First-principles data

FeAu2In (#47) / PBEsol / density of states within about 0.4 eV of the Fermi energy: 0.721 states/eV per atom / maximum atom-resolved spin moment: 2.598 Bohr magnetons / K_MCA (> 0 for an easy axis): 2.097 MJ/m³ / local orbital moment on the most magnetic species: 0.061 Bohr magnetons / shear modulus (VRH average): 38.89 GPa / isotropic Young's modulus in the Voigt–Reuss–Hill (VRH) scheme: 106.8 GPa
Zr2Ru3CoSi2Ge (#38) / r2SCAN / density of states within about 0.2 eV of the Fermi energy: 0.543 states/eV per atom